First-principles data

[band alignment in G0W0 (on r²SCAN's bands)] PbGeTeO₆ (112̄0) (space group P312, No. 149): ionisation energy by G0W0 = 8.14 eV, electron affinity by G0W0 = 3.86 eV
[r²SCAN+rVV10] Nb₆I₁₃F (101) (space group Cmc2₁, No. 36) (remark: may be polar): surface energy = 0.24 J/m²
[r2SCAN] La₂RhCu₂ (space group Cmcm, No. 63): energy of formation = -0.42 eV per atom
[r2SCAN] Ir₃PtZnGa₃ (space group P4mm, No. 99): shear modulus = 62 GPa, Young's modulus = 172 GPa
[r2SCAN] Sc4GeTe3 (space group Cmmm): energy of formation = -1.27 eV per atom
[B3LYP] ordered Cd₀.₅Zn₀.₅O (space group P3m1, No. 156): calculated least direct gap = 1.79 eV, density = 6.02 g/cm³, energy above competing phases = 55 meV/atom
[r2SCAN] 3C-silicon carbide (space group F4̄3m, No. 216), neutral Va_Si, Si-rich: defect formation energy = 7.57 eV
[r2SCAN] Ra₃Hf₈N₁₂ (space group P3̄m1, No. 164): net moment = 0.00 μB per atom
[r2SCAN] Ni₁₅O₁₆ (space group R3̄m, No. 166) (remark: the magnetic order is undecided): largest atomic moment = 1.59 μB, magnetisation = 0.00 T, size of the spin polarisation at Fermi level = 100 %, lead of parallel spins over the best other order = -127 meV per magnetic atom
[r2SCAN] Zn₁₉Hf₁₁Zr₈TaN₄₀ (space group Cm, No. 8): volume = 12.2 Å³ per atom
[RPBE] Y₂BiO₂ (103) (space group I4/mmm, No. 139) (remark: on (103), next to O and Y): energy of H2's fragments side by side in RPBE = 0.57 eV
[HSE06] ordered Mg₀.₅Zn₀.₅Te₀.₅Se₀.₅ (space group R3m, No. 160): energy of formation = -1.01 eV per atom
[r²SCAN+U+rVV10] copper(I) oxide (100) (space group C2/m, No. 12): ionization potential = 5.15 eV [experimental value: Cu2O (Pn-3m): ionisation energy 5.4 eV]
[r²SCAN+rVV10] Cs₂La₆Te₉ (space group P6₃/mcm, No. 193): calculated band gap = 0.00 eV
[r2SCAN] nickel ditelluride (space group P6₃/mmc, No. 194): shear modulus = 14 GPa, Young's modulus = 38 GPa
[r2SCAN] Ti4C2O (space group C2/m), (100) surface: surface energy = 2.00 J/m²